formula, space group, case, method, remark, result
Pb2STe, R3m, -, HSE06, -, formation energy -0.4 eV/atom
Mn-Co compound Mn3Co, P4/mmm, -, PBEsol, doubtful, density of states within about 0.4 eV of the Fermi level 1.043 states/eV per atom; spin polarisation near the Fermi level 53.92 %; largest spin moment on one atom 2.430 μB
Pt3ZrTeSe7, P3m1, "phosphorus dopant on a selenium site (site 7 of 7), 1 of 21 replaced", r²SCAN+D3(BJ)+SOC, "doubtful: the average over energy may be far from the value at the Fermi level itself, and can even change the other way", density of states within about 0.4 eV of the Fermi level 0.172 states/eV per atom
silver telluride (Ag3Te), I4/mmm, "(100)-oriented surface, 10.7-Å-thick slab", r²SCAN+D4+SOC, -, density of states within about 0.2 eV of the Fermi level 0.155 states/eV per atom